- HfSiSn2O8 (Immm): r²SCAN (remark: doubtful: it includes the strain energy of another functional's geometry) mixing energy relative to HfSnO4 and SiSnO4 in the Cmmm structure 40.27 meV atom⁻¹